crystal; system; functional; remark; E(substitutional Cl) − E(most stable Cl state there) [eV]; energy of the Cl_Cu–v_Cu pair above the most favourable Cl configuration there [eV]
Cl diffusion along the coincidence interface of Cu(111) with two sheets of 2H-MoS2; coincidence-site match of 19:12 surface cells, θ = 6.6°, MoS2 strain -0.2%, -0.2%; RPBE+D4; "the same calculation in r2SCAN missed its lab check; an idealized interface"; 0.00; 0.25